Simulation summary

(110)-oriented HfZr3VN5 surface (space group I4mm), slab thickness = 4.5 Å; HSE06 hybrid DFT (remark: not the ground state); net magnetic moment: 0.23 μB per atom
(101)-oriented Co2Pt3Cu surface (space group P4/mmm), slab thickness = 5.2 Å; HSE12; net magnetic moment: 0.98 μB per atom
Ba4MnCuSi6 (space group Fmm2); DFT-LDA (remark: not the ground state); net magnetic moment: 0.31 μB per atom
MgCe2Cu2 (space group P4/mbm); HSE06 hybrid DFT; net magnetic moment: 0.48 μB per atom
FePt2Zn (space group P4/mmm); r2SCAN meta-GGA; net magnetic moment: 0.94 μB per atom
Ag2CrBr6 (space group R-3); HSE06 hybrid DFT; net magnetic moment: 0.22 μB per atom
ZrNbFeCo3 (space group R3m); DFT (PBEsol) (remark: doubtful); net magnetic moment: 0.40 μB per atom
FeRh2Co (space group I-4m2), (100) surface, 3.6 Å film; r2SCAN meta-GGA; net magnetic moment: 1.85 μB per atom
Co2NiCu (space group R3m); r2SCAN meta-GGA; net magnetic moment: 1.05 μB per atom
Ti2VSn2S10 (space group C2/m), 2D slab, 1L; rVV10; net magnetic moment: 0.07 μB per atom
(001)-oriented Fe2Pt surface (space group I41/amd), slab thickness = 5.6 Å; EV93; net magnetic moment: 2.12 μB per atom
(100)-oriented FePtNi2 surface (space group I4/mmm), slab thickness = 7.3 Å; r2SCAN meta-GGA; net magnetic moment: 1.27 μB per atom
(110)-oriented Ti2CrIr surface (space group Fm-3m), slab thickness = 8.6 Å; r2SCAN+rVV10; net magnetic moment: 0.54 μB per atom
V4Fe5Al (space group P4/mmm); DFT (PBEsol); net magnetic moment: 0.24 μB per atom
(100)-oriented double perovskite Sr2CuWO6 surface, slab thickness = 8.0 Å; HSE06 hybrid DFT; net magnetic moment: 0.10 μB per atom
La2ZnCrO6 (space group R-3), (11-20) surface, 5.5 Å film; r2SCAN+rVV10; net magnetic moment: 0.20 μB per atom
(010)-oriented V5Mn6Ge surface (space group Cmmm), slab thickness = 12.0 Å; BEEF-vdW (remark: doubtful: the result may owe much to the strain of another method's geometry); net magnetic moment: 0.44 μB per atom
Ca3NiMnO6 (space group R-3c); HSE06 hybrid DFT (remark: not the ground state); net magnetic moment: 0.45 μB per atom
(110)-oriented TiVRuSn surface (space group F-43m), slab thickness = 8.9 Å; DFT (PBEsol); net magnetic moment: 0.67 μB per atom
K2IrO4 (space group C2/m), (001) surface, 11.6 Å film; r2SCAN+D3(BJ); net magnetic moment: 0.14 μB per atom
Co2Cu2Ni (space group C2/m); r2SCAN meta-GGA; net magnetic moment: 0.87 μB per atom
CoNi2Sn4 (space group C2/m), (110) surface, 3.8 Å film; HSE06 hybrid DFT (remark: doubtful); net magnetic moment: 0.30 μB per atom
SrCaIrGaO6 (space group Cm); rMS-RPBEl; net magnetic moment: 0.20 μB per atom
(0001)-oriented CrRh3 surface (space group P63/mmc), slab thickness = 4.2 Å; mBEEF (remark: doubtful); net magnetic moment: 0.36 μB per atom
(100)-oriented CoGe surface (space group Pnma), slab thickness = 10.7 Å; r2SCAN meta-GGA (remark: doubtful: the cells may be in different spin or electronic states, so their differences needn't come from the stated change); net magnetic moment: 0.58 μB per atom
VCrMnGe (space group F-43m); r2SCAN meta-GGA (remark: doubtful); net magnetic moment: 0.50 μB per atom
IrNiCu2 (space group P4mm), (110) surface, 3.7 Å film; MGGAC; net magnetic moment: 0.51 μB per atom
Ba2SrFeSn2O9 (space group P3m1); MS-PBEl; net magnetic moment: 0.27 μB per atom
(100)-oriented Fe2Ni5 surface (space group C2/c), slab thickness = 10.9 Å; DFT (PBEsol); net magnetic moment: 1.26 μB per atom
V2WFe4Ga (space group Pmmm); DFT-LDA (remark: doubtful: the run may have ended in a false, metastable or unconverged electronic or spin state); net magnetic moment: 0.00 μB per atom
Ta2VO6 (space group P42/mnm); MGGAC (remark: not the ground state); net magnetic moment: 0.33 μB per atom
(001)-oriented MnNi5Zn6 surface (space group Immm), slab thickness = 16.9 Å; r2SCAN meta-GGA; net magnetic moment: 0.31 μB per atom